Calculated properties

Within DFT-r2SCAN, CuBa2Si2O7 in P-421m is found to have a net magnetic moment of 0.00 μB per atom. KHg2VBr8 in P-1 was studied in r2SCAN+rVV10, where its net magnetic moment equals 0.00 μB per atom.